Mo(110) (bare) against a-Si3N4 terminated by NH2 at 4.3 per nm² and NH at 4.3 per nm², initial uptake of MoO2Cl2 after the inhibitor benzenethiol (100 Pa; a layer with a one-molecule gap in each cell wherever it stays), p_precursor = 10 Pa by transition-state theory on optB88-vdW//r²SCAN+rVV10 (no better than guessing on published processes) (remark: r2SCAN+rVV10 missed its lab check on sticking probabilities; first steps on ideal surfaces, not a film's selectivity; one patch of a glass that a learned potential made; the slab has a lower form; this approach missed its lab check on selectivity; uptake on Mo(110) may be too high) -> log10 of the ratio of the uptake rate on Mo(110) to that on Si3N4 at 400 °C 5.7, log10 of the ratio of the uptake rate on Mo(110) to that on Si3N4 at 550 °C 5.3